Calculated properties

1. CHCCHCCH* + O* → CHCCHCC* + OH* step on the (0001) surface of Ru: harmonic transition-state theory on RPBE//rev-vdW-DF2 log10 k_fwd (s⁻¹ per site, unit coverages) at 200 °C -4.9, log10 k_fwd (s⁻¹ per site, unit coverages) at 300 °C -1.7, log10 k_fwd (s⁻¹ per site, unit coverages) at 400 °C 0.5, log10 kb (s⁻¹ per site, unit coverages) at 300 °C 4.6
2. MoF6* → MoF5* + F* on Mo(110) already carrying 5.3 × 10¹⁴ NH/cm², 1.12 nm² cell: harmonic transition-state theory on r2SCAN+rVV10//rev-vdW-DF2 (remark: the same calculation in rev-vdW-DF2 missed its lab check on clean surfaces' barriers; the layer rearranges into a higher form than its reference, and a lower one may exist; DFT didn't follow the whole path; the saddle is mainly another motion than the bond's breaking; may be too fast, as any rise to the separated fragments isn't counted) log10 of the forward rate constant in s⁻¹ at 200 °C 12.1, log10 of the forward rate constant in s⁻¹ at 300 °C 12.2, log10 of the forward rate constant in s⁻¹ at 400 °C 12.2